| Crystal | Case | Theory | Remark | Intrinsic switching field from the maximum slope of the energy path, forward [MV/cm] | Intrinsic switching field from the maximum slope of the energy path, backward [MV/cm] |
|---|---|---|---|---|---|
| Ti-doped polar orthorhombic Hf0.5Zr0.5O2 (Pca2₁) with Ti on 6.25% of cation sites | stress-free, single Hf15Zr15Ti2O64 special quasirandom structure, collective polarization reversal through the nonpolar tetragonal intermediate | r2SCAN+rVV10 | this method missed its lab check; real films switch at far lower fields | 11.5 | 14.1 |
| w-GaN:Y with Y at 41.7% of cation sites | 0 GPa, one Ga28Y20N48 quasirandom supercell, spatially uniform +P to −P switching through P6_3/mmc | r2SCAN meta-GGA | the same calculation in r2SCAN+rVV10 missed its lab check; real films switch at far lower fields | 17.9 | 20.9 |
| Er-substituted polar orthorhombic Hf0.5Zr0.5O2 with Er on 12.5% of cation sites and 3.12% of the O sites vacant to compensate it | zero stress, single Hf14Zr14Er4O62 SQS, homogeneous polarization switching via Pbcm, O ions crossing the cation planes | r2SCAN+rVV10 | this method missed its lab check; real films switch at far lower fields | 21.4 | 29.3 |
| polar orthorhombic (Pca21) Hf0.5Zr0.5O2 with Ce on 6.25% of the cation sites | (001) film at -2% biaxial strain, one quasi-random Hf15Zr15Ce2O64 cell, uniform polarization reversal with oxygen crossing the cation planes, through Pbcm | DFT-LDA | the same calculation in r2SCAN+rVV10 missed its lab check; real films switch at far lower fields | 19.4 | 19.4 |
| polar orthorhombic (Pca21) Hf0.5Zr0.5O2 with Y on 6.25% of the cation sites and compensating vacancies on 1.56% of the O sites | (111) film at -2% biaxial strain, one quasi-random Hf15Zr15Y2O63 cell, uniform polarization reversal through the tetragonal structure | r2SCAN meta-GGA | the same calculation in r2SCAN+rVV10 missed its lab check; real films switch at far lower fields | 8.1 | 7.0 |
| polar o-phase (Pca21) Hf0.25Zr0.75O2 containing uncompensated O vacancies at a site concentration of 1.56% | zero stress, single Zr24Hf8O63 SQS cell, homogeneous polarization switching with polar and spacer layers interchanged | r2SCAN meta-GGA | the same calculation in r2SCAN+rVV10 missed its lab check; real films switch at far lower fields | 12.0 | 9.8 |
| wurtzite GaN carrying Zn on the cation sublattice at 4.17% site occupancy and O on the anion sublattice at 4.17% site occupancy | 0 GPa, one Ga46Zn2N46O2 quasirandom supercell, spatially uniform +P to −P switching through P6_3/mmc | r2SCAN+rVV10 | this method missed its lab check; real films switch at far lower fields | 39.5 | 39.5 |
| Ti-doped wurtzite GaN with Ti on 18.8% of cation sites and charge-compensating vacancies on 6.25% of cation sites | 0 GPa, one Ga36Ti9N48 quasirandom supercell, spatially uniform +P to −P switching through P6_3/mmc | r2SCAN meta-GGA | the same calculation in r2SCAN+rVV10 missed its lab check; real films switch at far lower fields | 30.6 | 18.9 |
| w-GaN:B with B at 2.08% of cation sites | 0 GPa, one Ga47BN48 quasirandom supercell, spatially uniform +P to −P switching through P6_3/mmc | DFT-LDA | the same calculation in r2SCAN+rVV10 missed its lab check; real films switch at far lower fields | 38.5 | 38.5 |
| polar orthorhombic (Pca2_1) ZrO2, Y on 6.25% of cation sites, Si on 3.12% of cation sites, compensating O vacancies on 1.56% of O sites | zero stress, single Zr29Y2SiO63 SQS, homogeneous polarization switching via Pbcm, O ions crossing the cation planes | r2SCAN+rVV10 | this method missed its lab check; real films switch at far lower fields | 16.5 | 17.6 |
| Ba-substituted polar orthorhombic HfO2 with Ba on 3.12% of cation sites and 1.56% of the O sites vacant to compensate it | Hf31BaO63 SQS (one configuration), (001) film strained biaxially by 0%, collective polarization reversal with role reversal of polar and spacer layers | r2SCAN+rVV10 | this method missed its lab check; real films switch at far lower fields | 19.0 | 13.4 |
| Sn-doped polar orthorhombic HfO2 (Pca2₁) with Sn on 3.12% of cation sites | stress-free, single Hf31SnO64 special quasirandom structure, collective polarization reversal through the nonpolar tetragonal intermediate | r2SCAN meta-GGA | the same calculation in r2SCAN+rVV10 missed its lab check; real films switch at far lower fields | 17.8 | 20.5 |